Q: What does WC give for hexagonal Ti$_{3}$Sn?
A: The electronic DOS in a window of about ±0.4 eV centered on the Fermi energy is 1.254 states/eV per atom.

Q: What does hybrid DFT (HSE06) give for Ni at the Pb position (Ni$_{\mathrm{Pb}}$) (site 1 of 2) in lead oxide Pb$_{3}$O$_{4}$ [Pbam] (1 in every 12 substituted)?
A: The calculated largest eigenvalue gap in the neighborhood of the Fermi level is 1.402 eV and the calculated HOMO-LUMO energy gap ΔE$_{HL}$ is 1.402 eV.
In experiments on undoped Pb3O4 (P42/mbc), the band gap is 2.1 eV (diffuse reflectance spectroscopy).

Task: estimate the BEEF-vdW result for neutral antisite Hf on the Zr sublattice (Hf$_{\mathrm{Zr}}$) (next to 6 Bi, 2 Hf and 2 Zr) in ordered Hf$_{0.25}$Zr$_{0.75}$Bi [Pmmn] (32-atom supercell, referenced to the pure elements) (remark: doubtful: it includes the strain energy of another functional's geometry).
Answer: energy of formation 0.40 eV

Q: What does PBEsol+SOC give for the titanium gallium carbide Ti$_{6}$Ga$_{2}$C [Fm$\bar{3}$m]?
A: The magnetization M is 0.22 Bohr magnetons per atom.

Task: estimate the hybrid DFT (HSE06) result for an Ag$_{2}$SnSSe$_{2}$(010) slab [Cmc2$_{1}$] (7.2 Å thick).
Answer: E$_{vac}$ − E$_{CBM}$ 4.36 eV

Q: What does optB86b-vdW give for K$_{2}$HfH$_{2}$F$_{4}$ [Amm2] (remark: doubtful: the cell and its end members may not have kept one structure)?
A: The energy of mixing ΔE$_{mix}$ (reference states: K$_{2}$HfH$_{6}$ and K$_{2}$HfF$_{6}$, both in space group P$\bar{6}$2m) is 5.050 meV per atom.

Task: estimate the BEEF-vdW result for La4Cu4As3P [Imm2] (remark: doubtful: it includes the strain energy of another functional's geometry).
Answer: formation enthalpy -0.93 eV per atom

Task: estimate the optB86b-vdW result for a L12-ordered CoPt$_{3}$(111) slab (8.8 Å thick).
Answer: electronic DOS in a window of about ±0.2 eV centered on the Fermi energy 1.564 states/eV per atom, degree of spin polarisation around E$_{F}$ -47.90 % and largest local magnetic moment (spin contribution) 1.996 μ_B